DFT results

Calculations on In3Ga3Al2N8 (Pm) with MACE-MPA-0 (machine-learned potential) yield an energy of mixing from Ga3AlN4 and In3AlN4 in the Pmc21 structure of 14.19 meV/atom.